Calculated properties

HSE06 run on SrCdSCl2 in P2/m, no. 10 finished: mean electron effective mass = 0.27 electron masses